First-principles data

LDA + Landauer transport run on manganese-containing Σ = 13 (510)[001] symmetrical tilt boundary in body-centred cubic Mo, sitting substitutionally on Mo positions, solute excess counted as 3.95 solute atoms per nm² (remark: the same calculation in r2SCAN missed its lab check on pure metals' clean boundaries; the functionals differ widely on the added resistance; what a magnetic solute adds depends strongly on the functional; the functionals differ on the solute's moment; may not be converged; its magnetic state is unsure) finished: change in specific resistance relative to the clean grain boundary = 0.073 fΩ m², RA = 0.623 fΩ m², average probability of electron reflection = 44.5 %, specific Landauer conductance (per unit area) = 0.7143 ×10¹⁵ S/m²
ωB97M-V/SMD//B3LYP-D4 run on transition state 4 for hydrolytic Si-N bond scission in SiF3-N(CH3)2, a cluster model of SiCN, in water, 3 further explicit waters, in pure water, associative path; at this point: Si-N breaks and 2 H transfers finished: Wiberg bond order between the central Si and the leaving N = 0.05, intrinsic atomic orbital partial charge on the central silicon atom = 2.11 e, intrinsic atomic orbital (IAO) charge of the departing nitrogen = -0.53 e
rev-vdW-DF2 run on SiH3SiHSiH3(ads) on NiSi2(111) (Si-term., 5.2 CH2CHCH2/nm² preadsorbed), simulation cell of 1.15 nm² in the surface plane (remark: the surface itself rearranges; the layer has a lower arrangement that the search missed; the search may have missed a lower arrangement of the layer) finished: shortest silicon-silicon bond from adsorbate to surface = 2.51 Å, maximum Si-H bond length within the adsorbate = 1.50 Å, r(Si–Si) within the adsorbate = 2.38 Å
rev-vdW-DF2 run on net deposition reaction 5 TiCl4(gas) + 16 SiH2Cl2(gas) = Ti5Si3(solid) + 13 SiCl4(gas) + 16 H2(gas) (remark: this method missed its lab check, putting depositions too far uphill) finished: reaction energy from total electronic energies = 1.59 eV, Gibbs reaction energy at 200 °C, all gases at 1 bar each = -0.85 eV, Gibbs reaction energy at 300 °C, all gases at 1 bar each = -1.23 eV, Gibbs reaction energy at 400 °C, all gases at 1 bar each = -1.65 eV
HSE06 ΔSCF on r2SCAN+rVV10 geometries run on bare, unpassivated (001) surface of the monoclinic polymorph of HfO2, surface Hf atom (bonded to 6 O, and to O of the adsorbate; 1.2 Å below the adsorbate-free surface's top heavy atom) beside intact adsorbed HCOOH, coverage = 0.95/nm2 (remark: its lab check passed, but had no case like this; the surface is metastable, as it has a lower form; its calibration, in a metal, may not carry over; at best metastable, as a reacted form is lower; a bond of the surface opens; less sure for a transition metal in a compound) finished: Hf 4f7/2 binding energy (referenced to the vacuum level of the adsorbate-free surface, calibrated to one measured line) = 22.25 eV
LAK on r2SCAN geometries run on In-Ga-Zn oxide (amorphous, 1:2:1 metal atomic ratio), O atom (bonded to 1 In, 1 Ga and 1 Zn; 3.74 Å from the defect) at an O vacancy (charge 0; the missing O was bonded to 1 In and 2 Ga; nearest metals Ga at 1.5 Å, Ga at 1.8 Å, In at 2.9 Å, In at 2.9 Å and Zn at 3.2 Å) (remark: such values missed their lab check; a learned potential made the glass) finished: ¹⁷O C_Q = 4.46 MHz
HISS run on O vacancy near the amorphous HfO2/amorphous SiO2 interface, 1.5 Å deep in a-SiO2, measured from interface 1 (remark: one site in one model; shallow levels aren't counted; the carrier is trapped on other atoms nearby) finished: q(EF = E_VBM), a-HfO2 = 2 e, thermodynamically stable charge state for EF at the a-HfO2 CBM = -2 e
harmonic transition-state theory on rev-vdW-DF2 run on *SiH3CH3 decomposition to *CH3 + *SiH3 over the Si-terminated (111) facet of CoSi2 already covered by 9.9 Cl adatoms per nm², simulation cell of 1.12 nm² in the surface plane (remark: this method missed its lab check on clean surfaces' barriers; the surface itself rearranges; the layer has a lower arrangement that the search missed; may include a further rebuilding of the surface; no saddle, and the path may rise further) finished: lg(k_fwd/s⁻¹) at 200 °C = -21.6, lg(k_fwd/s⁻¹) at 300 °C = -15.2, lg(k_fwd/s⁻¹) at 400 °C = -10.7
ωB97X-D3(BJ) run on gas-phase ligand exchange MoH2Cp2 + Al(CH3)3 → MoH2(CH3)Cp + Al(CH3)2Cp finished: reaction entropy ΔSr (298 K, 1 bar) = 40.2 J/(mol K)
HSE06 run on hafnium zirconate (No. 7), pair made of a substitutional F impurity at the O site and a substitutional F impurity at the O site (F_O–F_O), polar orthorhombic phase, Hf and Zr in alternate (001) planes, charge -1, spin 1/2, on the O site with 1 Hf and 2 Zr at a mean 2.11 Å and the O site with 1 Hf and 2 Zr at a mean 2.11 Å, about C1 symmetry, nucleus: F with 1 Hf at 2.19 Å, 2 Zr at 2.20 to 2.34 Å and 1 O at 2.49 Å, part of the defect, 2.2 Å from the atom with the most spin (remark: this charge is never the stable one; in a test radical the isotropic part was over 25% off the all-electron value) finished: ¹⁹F isotropic hfc constant = 49.5 MHz, anisotropic ¹⁹F hyperfine constant b (A∥ = a + 2b) = 31.9 MHz
PBEsol run on hexagonal zinc monoxide (No. 186), wurtzite-type, uniaxial tensile stress ∥ [0001] added to a fixed isotropic tension of 2 GPa, cell otherwise relaxed, stress and strain taken from the prestressed state finished: tensile stress (true) at 15% extension = 23.8 GPa, tensile stress (true) at 15.6% extension = 23.8 GPa, tensile stress (true) at 15.9% extension = 23.8 GPa, tensile stress (true) at 16.2% extension = 22.9 GPa, tensile stress (true) at 17.5% extension = 3.32 GPa
DD-RSH-CAM run on MgZn7Se8 (F-43m), B on Se's site, an ordered alloy, on the 16e site with 4 Zn neighbours at a mean 2.47 Å (remark: a further charge may be stable) finished: upper limit of the stable charge-state range = 3 e, q_min (lowest stable charge state) = -2 e
HSE06 run on 4H-SiC (P63mc), Si on C's site next to interstitial O, 4H polytype, charge -1, spin 1/2, on the hexagonal site of C, about Cs symmetry, nucleus: Si with 4 C at 1.88 to 1.89 Å, 4.89 Å from the atom with the most spin (remark: this charge is never the stable one) finished: site spin magnetisation (Voronoi-cell integration) = 0.017 electrons, Ns↑ − Ns↓ in the atom's PAW sphere = 0.003 electrons, integrated p spin density inside the atomic PAW sphere = 0.005 electrons, Nd↑ − Nd↓ in the atom's PAW sphere = 0.003 electrons
B2GP-PLYP-D3(BJ)//ωB97X-D3(BJ) run on the gas-phase dissociative electron attachment e⁻ + AsH2(hmds) → AsH2 + hmds⁻, hmds: bis(trimethylsilyl)amido (remark: not checked against measurements) finished: thermochemical threshold at 0 K = 0.38 eV
harmonic transition-state theory on r2SCAN+rVV10//rev-vdW-DF2 run on dissociation of adsorbed Ir(CH2CHCH2)(CO)3 into adsorbed Ir(CH2CCH2)(CO)3 and H on NH-precovered Ir(211) (7.7 NH per nm²), simulation cell of 1.82 nm² in the surface plane (remark: the same calculation in rev-vdW-DF2 missed its lab check on clean surfaces' barriers; an adsorbed state may be short-lived; it may split as it lands; the barrier may be far too high, as the path may not begin at the reactant's lowest pose; may be too fast, as any rise to the separated fragments isn't counted) finished: lg(k_fwd/s⁻¹) at 200 °C = 8.5, lg(k_fwd/s⁻¹) at 300 °C = 9.3, lg(k_fwd/s⁻¹) at 400 °C = 9.9
optB88-vdW on rev-vdW-DF2 geometries run on pristine (100) face of TiN, ordered monolayer of the sulfonic acid C6H6O3S (R-SO3H → RSO3* + ½ H2, R = phenyl), molecular coverage 3.2 nm⁻², 2 per periodic cell (remark: not checked against measurements; noisy by about 0.05 eV) finished: substrate work function before coating = 3.19 eV